Calculations on an O atom (bonded to 1 In, 1 Ga and 2 Zn; 3.62 Å from the defect) at an O vacancy (charge +2; the missing O was bonded to 1 In, 1 Ga and 1 Zn; nearest metals Zn at 2.3 Å, In at 2.6 Å, Ga at 2.7 Å, Zn at 3.2 Å and In at 3.4 Å) in InGaZnO4 in the amorphous state with r2SCAN (remark: not checked against measurements; a learned potential made the glass; without the cell's charged background, about 0.2 eV higher per unit of positive charge; with the core hole its sign may differ) yield an initial-state O 1s binding-energy shift (relative to its element's mean in the defect-free film) of 0.11 eV and an initial-state O 1s binding-energy shift (relative to the same atom without the defect) of 0.02 eV.